Computed values

AmCs4F10 (No. 12) by r2SCAN -> energy above hull 21 meV/atom, cohesive energy 3.80 eV/atom, density 4.70 g/cm³, formation energy with spin-orbit coupling -2.920 eV/atom